Simulation summary

BN in P-6m2, -1.5% biaxial strain in the (0001) plane
functional: rev-vdW-DF2
remark: doubtful
hole mass (harmonic mean over directions): 0.903 m_e

ordered SnSe0.75Te0.25 in Pm, no. 6
functional: rev-vdW-DF2
hole mass (harmonic mean over directions): 0.289 m_e

ordered Sc0.6In0.4N in C2/m, no. 12
functional: DFT (LDA)
hole mass (harmonic mean over directions): 0.460 m_e

ordered GaP0.75As0.25 in Amm2, no. 38
functional: PBE+D3
hole mass (harmonic mean over directions): 0.172 m_e

AgTlTe in Pnma
functional: AM05
hole mass (harmonic mean over directions): 0.534 m_e

CdSn2ZnO4 in P4mm
functional: DFT (LDA)
remark: doubtful
hole mass (harmonic mean over directions): 0.849 m_e

cubic CsGeBr3, at 0.5 GPa
functional: PBE+D3
hole mass (harmonic mean over directions): 0.058 m_e

PbO, two-dimensional crystal
functional: DFT-PBE
hole mass (harmonic mean over directions): 1.714 m_e